First-principles data

According to r2SCAN, Ba2RuNbO6 [#123] (ε_[110] = +3%, uniaxial) has a magnetic moment of 0.12 μB per atom. According to PBEsol, chromic fluoride (CrF3) [#167] (with the lattice vectors of MoF3) has a magnetic moment of 0.00 μB per atom. At the PBE level, TaNbCo4 [#216] (remark: doubtful) shows a magnetic moment of 0.00 μB per atom. At the r2SCAN level, magnesium manganese(III) oxide (MgMn2O4) [#88] (remark: not the ground state) shows a magnetic moment of 1.14 μB per atom. In the lab, MgMn2O4 (phase not stated) shows a saturation moment per atom of 0.029 μB (4.2 K, approximate). According to PBE, RuV2NbO8 [#8] has a magnetic moment of 0.09 μB per atom. According to WC, Fe2Co3PtNi6 [Pm] (+2% biaxial strain in the (010) plane) has a magnetic moment of 1.22 μB per atom. According to AM05, LiCrSi2O6 [C2/c] (spins alternating (001) planes) has a magnetic moment of 0.00 μB per atom. According to HSE06, MgCrPBr [#25] ([010], [001] shear strain component = +4.5%) has a magnetic moment of 1.00 μB per atom.